{"formula": "amorphous GeS2", "case": "reaction Ge-S + H2S → Ge-SH + H-S of one molecule with one Ge-S bond, at one 2.26 Å bond picked as typical, with the attacked Ge bonded to 4 S, and the leaving S to 2 Ge at an angle of 82° to the bond, with the molecule beside it, before it reacts", "xc": "r2SCAN+rVV10", "remark": "a learned potential made the glass", "Ge(attacked)–S(leaving) distance [Å]": 2.27, "r(Ge_attacked–S_molecule) [Å]": 3.99, "separation between the incoming molecule's S and the transferred H [Å]": 1.34, "interatomic distance between the departing S and the migrating H [Å]": 4.07}